Computed values

crystal, space group, method, lowest optical phonon at the zone centre (negative if imaginary) [cm⁻¹]
Y6Rh2Al5GaGe4, Amm2, SevenNet-l3i5 (machine-learned potential), 90.41